r²SCAN predicts that diffusion of the O interstitial or interstitialcy along the Σ3 (112)[1-10] symmetric tilt grain boundary in rock-salt TiN (remark: not checked against measurements) has an E_m along [1-10] of 2.24 eV, an E_m along [11-1] of 4.25 eV, a lowest-direction migration energy relative to bulk of 1.18 eV and a migration barrier in the easiest direction minus the bulk's, plus the segregation energy of -4.42 eV.

PBEsol on r2SCAN geometries gives Sc migration by the vacancy mechanism in W (Im-3m) (on W's site, paired with a vacancy of W) (remark: not checked against measurements) an E_m (3D) of 1.77 eV, a highest transition-state energy among the impurity hops, referenced to the ground-state impurity–vacancy complex of 0.86 eV and a vacancy–solute binding energy, positive for attraction of 0.04 eV.